Computed values

- Ba3Al2Si2, film, in (010) orientation,, about 10 Å thick, with La for the outermost Ba: optB86b-vdW work function 3.17 eV
- (10-10) TaMoN2 surface in P-3m1, trigonal, 7.5 Å film: rev-vdW-DF2 work function 4.67 eV
- ScVC2 in R-3m, (11-20) surface, 9.2 Å film: RPBE work function 3.32 eV
- Ni4GeSi, film, in (010) orientation,, about 10 Å thick (on the ordered crystal's own axes), with Pt for the outermost Ge: LDA work function 5.26 eV
- γ′-Ni3Al in Pm-3m, (111) surface, 4.1 Å film: optB88-vdW work function 4.77 eV
- Ta2WN3, (10-10) film, about 9 Å thick (on the ordered crystal's own axes), with C for the outermost N: PBEsol work function 4.71 eV
- (1 0 0) TaW2Si6 surface in C2/m, monoclinic, 11.9 Å film: r2SCAN work function 4.37 eV
- FePS3, neutral Fe vacancy in a sheet, 30-atom cell: LDA work function 5.10 eV
- Ti5AlI2 in I4/mmm, tetragonal, two-dimensional (2D) nanosheet, 1 layer: PBE+D3(BJ) work function 3.81 eV
- InGaSSe, lead substitutional on indium in a sheet, 1 in 9: PBE (remark: doubtful) work function 5.07 eV
- rock-salt TiN in Fm-3m, (001) surface, 6.4 Å film: PBE work function 2.90 eV [observed: TiN (Fm-3m): work function 3.75 eV]
- (1 1 0) HfTiGe2Si2 surface in F222, orthorhombic, 4.4 Å film: PBE work function 4.50 eV
- Cu, (001) film, about 7 Å thick, with Co for the outermost Cu: PBEsol work function 4.94 eV
- (10-10) CoSe surface in P6_3/mmc, hexagonal, 9.2 Å film: PBE work function 4.70 eV
- (0 0 1) Al2Cu surface in C2/m, monoclinic, 13.5 Å film: PBE work function 4.08 eV
- (0 0 1) rock salt YBi surface, 15.8 Å film: revPBE work function 3.85 eV
- (0 1 0) LiTi2O4 surface in Imm2, orthorhombic, 4.0 Å film: r2SCAN+D3(BJ) work function 2.40 eV
- (1 0 0) Pd2GeSi surface in Pmn2_1, orthorhombic, 6.9 Å film: WC work function 4.56 eV
- (11-20) CdZn surface in P-6m2, hexagonal, 7.3 Å film: PBE work function 4.01 eV
- (0 1 0) Ta2S5 surface in Pmmn, orthorhombic, 21.9 Å film: PW91 work function 5.30 eV
- Ta5VC6 in C2/m, (100) surface, 6.6 Å film: LDA work function 3.77 eV
- TaSiC2 in R3m, (11-20) surface, 9.6 Å film: LDA work function 4.16 eV
- Pt3Se4Te2 in C2/m, (100) surface, 13.4 Å film: PBE work function 5.26 eV
- (0 1 0) ZrTa3C4 surface in P2_1/m, monoclinic, 6.4 Å film: r2SCAN work function 3.88 eV
- (0 0 1) HfTa2C3 surface in I4/mmm, tetragonal, 13.5 Å film: PBE work function 3.75 eV
- (1 0 0) HfZrSi2 surface in Pmn2_1, orthorhombic, 3.8 Å film: PW91 work function 3.74 eV
- AlCu in P4/mmm, (110) surface, 6.0 Å film: r2SCAN work function 4.56 eV
- HfTaSe4 in C2/m, sheet, 2 layers: LDA work function 5.13 eV
- HfSeTe in P3m1, trigonal, two-dimensional (2D) nanosheet, 3 layers: LDA (remark: doubtful) work function 5.14 eV
- CuPbO2 in P4mm, tetragonal, two-dimensional (2D) nanosheet, 4 layers: rev-vdW-DF2 (remark: doubtful) work function 5.89 eV
- (0 0 1) Sr2AuC surface in Cmcm, orthorhombic, 7.5 Å film: PBEsol work function 2.95 eV
- (1 1 0) SrPdCdGa2 surface in P4/nmm, tetragonal, 8.8 Å film: PBEsol work function 3.57 eV